First-principles data

r2SCAN+U gives trigonal PuLi₂Cs₃Br₉ in P3̄m1, No. 164 an EFG Vzz (Li) of 0.12 ×10²¹ V/m², a lithium electric field gradient (EFG) asymmetry parameter of 0.00, a Li quadrupolar coupling constant CQ (absolute value) of 0.116 MHz and a frequency of the uppermost Li NQR line of 0.058 MHz.
DFT (r2SCAN) gives orthorhombic Al₃Ag₄Y₂ in Fmmm, No. 69 an EFG Vzz (Y) of 1.06 ×10²¹ V/m², an yttrium electric field gradient (EFG) asymmetry parameter of 0.87, an EFG Vzz (Ag) of 4.01 ×10²¹ V/m² and a silver electric field gradient (EFG) asymmetry parameter of 0.42.
r2SCAN+rVV10 gives orthorhombic Ba₄PAt₃ in Cmmm, No. 65 an EFG Vzz (P) of -0.53 ×10²¹ V/m² and a phosphorus electric field gradient (EFG) asymmetry parameter of 0.82.
DFT (r2SCAN) gives hexagonal CuBaP in P6̄m2, No. 187 an EFG Vzz (Ba) of -12.7 ×10²¹ V/m², a barium electric field gradient (EFG) asymmetry parameter of 0.00, a Ba quadrupolar coupling constant CQ (absolute value) of 72.2 MHz, a frequency of the uppermost Ba NQR line of 36.1 MHz, an EFG Vzz (Cu) of 13.4 ×10²¹ V/m² and a copper electric field gradient (EFG) asymmetry parameter of 0.00.
DFT (r2SCAN) gives tetragonal CeSrLi₂F₈ in I4̄, No. 82 an EFG Vzz (Sr) of -3.37 ×10²¹ V/m², a strontium electric field gradient (EFG) asymmetry parameter of 0.00, a Sr quadrupolar coupling constant CQ (absolute value) of 24.8 MHz, a frequency of the uppermost Sr NQR line of 4.14 MHz, an EFG Vzz (Ce) of -7.40 ×10²¹ V/m² and a cerium electric field gradient (EFG) asymmetry parameter of 0.00.
DFT (r2SCAN) predicts that TlMnSeF2 in P4/mmm has an EFG Vzz (Se) of -19.0 ×10²¹ V/m², a selenium electric field gradient (EFG) asymmetry parameter of 0.00, an EFG Vzz (F) of 9.34 ×10²¹ V/m² and a fluorine electric field gradient (EFG) asymmetry parameter of 0.11.
r2SCAN+U predicts that monoclinic Cu₂AgF₄ in C2/c, No. 15 has an EFG Vzz (Ag) of 6.95 ×10²¹ V/m² and a silver electric field gradient (EFG) asymmetry parameter of 0.65.
DFT (r2SCAN) gives orthorhombic WV in Cmmm, No. 65 an EFG Vzz (V) of -1.69 ×10²¹ V/m², a vanadium electric field gradient (EFG) asymmetry parameter of 0.54, a V quadrupolar coupling constant CQ (absolute value) of 2.13 MHz, a frequency of the uppermost V NQR line of 0.442 MHz, an EFG Vzz (W) of 10.5 ×10²¹ V/m² and a tungsten electric field gradient (EFG) asymmetry parameter of 0.73.
r2SCAN+rVV10 predicts that monoclinic TcOCl₄ in P2₁/c, No. 14 has an EFG Vzz (Tc) of 25.8 ×10²¹ V/m², a technetium electric field gradient (EFG) asymmetry parameter of 0.06, a Tc quadrupolar coupling constant CQ (absolute value) of 80.6 MHz, a frequency of the uppermost Tc NQR line of 13.4 MHz, an EFG Vzz (O) of 0.64 ×10²¹ V/m² and an oxygen electric field gradient (EFG) asymmetry parameter of 0.07.
DFT (r2SCAN) predicts that tetragonal SnPd₇Si₂ in I4/mmm, No. 139 has an EFG Vzz (Sn) of -0.86 ×10²¹ V/m², a tin electric field gradient (EFG) asymmetry parameter of 0.00, an EFG Vzz (Si) of -0.25 ×10²¹ V/m² and a silicon electric field gradient (EFG) asymmetry parameter of 0.00.
DFT (r2SCAN) gives tetragonal RuMnV₄ in P4/mmm, No. 123 an EFG Vzz (Mn) of -1.56 ×10²¹ V/m², a manganese electric field gradient (EFG) asymmetry parameter of 0.00, a Mn quadrupolar coupling constant CQ (absolute value) of 12.5 MHz, a frequency of the uppermost Mn NQR line of 3.74 MHz, an EFG Vzz (Ru) of -2.96 ×10²¹ V/m² and a ruthenium electric field gradient (EFG) asymmetry parameter of 0.00.
DFT (r2SCAN) predicts that orthorhombic Ni₂MgLa₂ in Immm, No. 71 has an EFG Vzz (La) of 6.17 ×10²¹ V/m², a lanthanum electric field gradient (EFG) asymmetry parameter of 0.75, a La quadrupolar coupling constant CQ (absolute value) of 30.7 MHz, a frequency of the uppermost La NQR line of 6.19 MHz, an EFG Vzz (Mg) of 2.06 ×10²¹ V/m² and a magnesium electric field gradient (EFG) asymmetry parameter of 0.15.
DFT (r2SCAN) predicts that rhombohedral Au₉BaSb₂ in R3̄m, No. 166 has an EFG Vzz (Ba) of 12.2 ×10²¹ V/m², a barium electric field gradient (EFG) asymmetry parameter of 0.00, a Ba quadrupolar coupling constant CQ (absolute value) of 69.4 MHz, a frequency of the uppermost Ba NQR line of 34.7 MHz, an EFG Vzz (Sb) of -7.86 ×10²¹ V/m² and an antimony electric field gradient (EFG) asymmetry parameter of 0.00.
DFT (r2SCAN) predicts that rhombohedral In₂Au₄AgBa in R3̄m, No. 166 has an EFG Vzz (Ba) of -3.15 ×10²¹ V/m², a barium electric field gradient (EFG) asymmetry parameter of 0.00, a Ba quadrupolar coupling constant CQ (absolute value) of 18.0 MHz, a frequency of the uppermost Ba NQR line of 9.00 MHz, an EFG Vzz (Ag) of 3.96 ×10²¹ V/m² and a silver electric field gradient (EFG) asymmetry parameter of 0.00.
DFT (r2SCAN) gives tetragonal Ti₃ZrPb₄O₁₂ in I4mm, No. 107 an EFG Vzz (Pb) of -9.76 ×10²¹ V/m², a lead electric field gradient (EFG) asymmetry parameter of 0.01, an EFG Vzz (Zr) of 6.58 ×10²¹ V/m², a zirconium electric field gradient (EFG) asymmetry parameter of 0.00, a Zr quadrupolar coupling constant CQ (absolute value) of 28.0 MHz and a frequency of the uppermost Zr NQR line of 8.40 MHz.
DFT (r2SCAN) gives Fe3CoPt4 in Pmma an EFG Vzz (Co) of -3.75 ×10²¹ V/m², a cobalt electric field gradient (EFG) asymmetry parameter of 0.30, a Co quadrupolar coupling constant CQ (absolute value) of 38.1 MHz and a frequency of the uppermost Co NQR line of 8.09 MHz.